{"formula": "Mg3Zn5", "sg": "Cmmm", "xc": "r2SCAN", "minimum Mg–Zn interatomic distance [angstrom]": 2.77, "shortest Zn–Zn bond length [angstrom]": 2.80}
{"formula": "La2AuGa7", "sg": "P4mm, #99", "xc": "r2SCAN", "shortest Ga–Ga bond length [angstrom]": 2.47, "minimum Au–Ga interatomic distance [angstrom]": 2.51, "minimum La–Ga interatomic distance [angstrom]": 3.33}